DFT results

Q: What does r²SCAN+rVV10 give for SbNOF6 (space group P-1)?
A: The magnetic moment is 0.00 μB per atom.

Task: estimate the r²SCAN+U result for NaCuO2 (space group Cmcm).
Answer: bulk modulus 56 GPa

Q: What does r²SCAN+rVV10 give for TmScRh2Te2 (space group P21/m) (remark: 4f moments left out)?
A: The magnetic moment is 0.00 μB per atom.

Task: estimate the r²SCAN+rVV10 result for the CSe2 (110) surface (space group I-42d).
Answer: ionization energy 5.50 eV

Q: What does r²SCAN give for the thorium indium tin antimonide ThInSnSb (space group P21/m)?
A: The magnetic moment is 0.00 μB per atom.

Q: What does r²SCAN give for the barium aluminum thorium oxide Ba3Al2ThO8 (space group P21)?
A: The formation energy is -3.36 eV per atom.

Q: What does r²SCAN give for the lithium silver fluoride LiAgF4 (space group C2/c)?
A: The formation energy is -1.89 eV per atom.

Q: What does r²SCAN+U give for orthorhombic LuCrO3?
A: The largest atomic moment is 2.38 μB, the magnetisation is 0.00 T and the lead of parallel spins over the best other order is -18 meV per magnetic atom.
Experiment gives it an ordered moment of 2.5 μB (orthorhombic perovskite, for Cr, neutron diffraction).

Q: What does r²SCAN give for a (311)-oriented surface of cesium mercury cadmium bromide Cs2HgCdBr6 (space group Fm-3m) (remark: perhaps lowered by a distortion)?
A: The surface energy is 0.13 J/m².

Q: What does Boltzmann equation in r²SCAN+U give for the strontium tungsten oxide SrW2O6 (space group C2/m) (remark: without scattering by spins)?
A: The ratio of the best direction's lattice thermal conductivity to the worst's at 300 K by the Boltzmann equation in r2SCAN+U is 1.92, the lattice thermal conductivity in its worst direction at 300 K by the Boltzmann equation in r2SCAN+U is 3.02 W/(m K), the mean lattice thermal conductivity at 300 K by the Boltzmann equation in r2SCAN+U is 4.68 W/(m K) and the mean lattice thermal conductivity in r2SCAN+U at 300 K in grains of 20 nm is 2.4 W/(m K).

Q: What does GGA-PBEsol give for a (311)-oriented surface of ScTiOs2 intermetallic (space group Fm-3m)?
A: The surface energy is 2.76 J/m².

Task: estimate the Boltzmann equation in r²SCAN result for GdAlO3 perovskite (space group Pnma) (temperature: 300).
Answer: mean width of the phonons, as a share of their frequency, at 300 K by the Boltzmann equation in r2SCAN 1.77 % and share of the lattice thermal conductivity that is tunnelling between modes at 300 K by the Boltzmann equation in r2SCAN 6.41 %

Q: What does r²SCAN give for a (001)-oriented surface of potassium cobalt arsenide KCoAs (space group P4/nmm)?
A: The work function is 2.41 eV.

Task: estimate the r²SCAN result for Cd2GaF7 (space group Pnma).
Answer: density 5.48 g/cm³, energy above competing phases 14 meV/atom and cohesive energy 3.76 eV/atom

Task: estimate the r²SCAN result for the titanium manganese arsenide TiMn3As4 (space group P63/mmc).
Answer: density 6.17 g/cm³, energy above competing phases 43 meV/atom, cohesive energy 3.80 eV/atom and states at Fermi level 0.39 per eV per atom

Task: estimate the phonons alone in PBEsol, with the spins held in order, at 300 K result for Mn2Al3 intermetallic (space group I4/mmm).
Answer: phonon-limited resistivity at 300 K 27.02 μΩ cm and phonon-limited mean free path of electrons at 300 K 6.8 nm
When Mn2Al3 (phase not stated) is measured, the resistivity is 500 μΩ cm (298 K).